Simulation summary

low-density amorphous InGaZnO4 (4.75 g/cm³), O atom (bonded to 2 Ga and 1 Zn at 1.83 to 2.05 Å), melt-quench model no. 6, without defects by HSE06 on r2SCAN geometries (remark: such values missed their lab check; a learned potential made the glass) -> ¹⁷O QCC (C_Q) 5.05 MHz